DFT results

[PBEsol ΔSCF on r²SCAN+rVV10 geometries] hydroxyl-covered monoclinic HfO₂(001) with a bridging OH density of 7.6 × 10¹⁴ cm⁻², surface O atom (bonded to 2 Hf, and to Mo of the adsorbate; 0.2 Å below the adsorbate-free surface's top heavy atom) beside the adsorbed product of the step O-H* + MoO2Cl2 → O-MoO2Cl* + HCl, coverage 0.95 per nm² (remark: its lab check passed, but had no case like this; the product may have lower forms): EB(O 1s) (adsorbate-free surface E_vac = 0, calibrated to one experimental line) = 535.95 eV, ΔBE(O 1s) vs. the substrate peak = 0.55 eV
[HSE06 ΔSCF on r²SCAN+rVV10 geometries] low-cristobalite SiO₂ (101) facet terminated by single silanols at 4.9/nm², surface O atom (bonded to Si, and to B of the adsorbate; 0.3 Å below the adsorbate-free surface's top heavy atom) beside the adsorbed product of the step O-H* + B2H6 → O-B2H5* + H2, coverage 0.61 per nm² (remark: its lab check passed, but had no case like this; the product may have lower forms): EB(O 1s) (adsorbate-free surface E_vac = 0, calibrated to one experimental line) = 538.10 eV, ΔBE(O 1s) vs. the substrate peak = 0.15 eV
[r²SCAN ΔSCF on r²SCAN+rVV10 geometries] surface-hydroxylated (0001) α-Al₂O₃ (areal density of bridging OH = 15.3 nm⁻²), surface O atom (bonded to H and 2 Al, and to N of the adsorbate; donating 2 H bonds to O; level with the adsorbate-free surface's top heavy atom) beside intact adsorbed NH, coverage 0.73 per nm² (remark: at best metastable, as a reacted form is lower): EB(O 1s) (adsorbate-free surface E_vac = 0, calibrated to one experimental line) = 537.52 eV, ΔBE(O 1s) vs. the substrate peak = 3.28 eV, initial-state contribution to the O 1s core-level shift relative to the substrate peak = 2.93 eV, final-state contribution to the O 1s core-level shift relative to the substrate peak = 0.35 eV
[r²SCAN ΔSCF on r²SCAN+rVV10 geometries] clean Mo(110) surface, O atom (in CO; bonded to C, and to 2 Mo of the surface) of the adsorbed product of the step Ru(dmbd)(CO)3 → Ru(dmbd)(CO)2* + CO* (dmbd = 2,3-dimethylbutadiene), coverage 0.89 per nm² (remark: its lab check passed, but had no case like this; the product may have lower forms): O 1s core-level binding energy relative to EF (calibrated against one experimental peak) = 531.59 eV